Computed values

With BEEF-vdW, we obtain for TaTi2MgO6 [R3] a theoretical band gap of 0.00 eV.